- tetradymite-type Sb2Te2Se (R-3m), (0001) surface, ending in Te over Sb: r²SCAN+rVV10 outward displacement of the outermost Te atoms relative to the slab centre -0.01 Å
- W3Te2Se4 (P-6m2), Te on W's site, site 1a at 0 0 0, in the growth that favours it most: r²SCAN+rVV10 with HSE06 band edges (remark: further charges may be stable) formation energy with the Fermi level at midgap 3.99 eV
- Sr6Te3SeS2 (C2/m), (010) surface, outermost layer Sr2TeS, subsurface Sr2TeSe, from the bulk band edges: HSE06 VBM depth below vacuum 4.66 eV
- MgSeO3 (Pnma), vacancy-mediated Mg self-diffusion, ion charge: 2, path: the easiest that leads in all three directions: r²SCAN on a learned potential's paths energy barrier for 3D migration 2.29 eV
- monticellite (CaMgSiO4), (100) surface, outermost layer Ca, subsurface 2 O, from the bulk band edges: HSE06 electron affinity (EA) -1.61 eV
- CdIn4P4Se (R3m), Gd on Cd's site: HSE06 (remark: 4f levels left out) (+1/0) level relative to the valence band maximum 1.25 eV, (+1/0) level's depth below the conduction band minimum 0.00 eV
- V2Pd3 (I4/mmm), (101) surface, outermost layer half a layer of Pd, subsurface Pd and V: r²SCAN μ_loc (topmost V atoms) 2.02 Bohr magnetons
- half-Heusler MgNiSb, (100) surface, outermost layer half a layer of Ni, subsurface MgSb: r²SCAN γ_surf 1.23 J/m2
- MgWRu2 (Fm-3m), (111) surface, ending in half a plane of Mg over Ru: r²SCAN directionally averaged tensile surface stress 4.3 N/m
- bromellite (BeO), B_Be-B_Be: HSE06 (remark: B_Be–B_Be(-6) has rearranged away from the named sites; some electrons of B_Be–B_Be(-6) may be the host's own; B_Be–B_Be(-6) may not be converged; B_Be(-4) can rearrange into a lower defect; B_Be(-4) may not be converged) pair binding energy (Fermi level at the conduction band minimum, isolated defects minus complex) -0.32 eV
- YMgAlSe4 (Imma): r²SCAN+rVV10 with HSE06 band edges p-type Fermi-level pinning energy relative to the valence band maximum 0.89 eV, n-type pinning energy below the conduction band minimum -0.42 eV
- CaFe2P2 (I4/mmm), (103) surface, ending in Fe over P: r²SCAN work function 3.68 eV
- ordered ZnTe0.5Se0.5 (P-4m2), (112) surface, outermost layer Zn2TeSe, subsurface Zn2TeSe: r²SCAN+rVV10 outward displacement of the outermost Zn atoms relative to the slab centre -0.52 Å, outward displacement of the outermost Te atoms relative to the slab centre 0.30 Å, outward displacement of the outermost Se atoms relative to the slab centre 0.06 Å
- LiGeBO4 (I-4), point defect V_Li: DD-RSH-CAM (remark: further charges may be stable) (+1/0) level relative to the valence band maximum 1.93 eV, (+1/0) level's depth below the conduction band minimum 7.33 eV, (0/-1) level relative to the valence band maximum 2.83 eV, (0/-1) level's depth below the conduction band minimum 6.43 eV
- AgInTeSe (Cc), (010) surface, outermost layer InTeSe, subsurface Ag: r²SCAN+rVV10 outward displacement of the outermost Se atoms relative to the slab centre 0.40 Å, outward displacement of the outermost Te atoms relative to the slab centre 0.05 Å, outward displacement of the outermost In atoms relative to the slab centre -0.66 Å
- C3H5LiO2 (P2_1/c): r²SCAN+rVV10 E_exf per unit area 9.9 meV/Å^2, E_exf 9 meV per atom, single-layer ionisation potential 6.42 eV, depth of the monolayer conduction band minimum below the vacuum level 0.73 eV, layer height h from lowest to highest nucleus 8.45 Å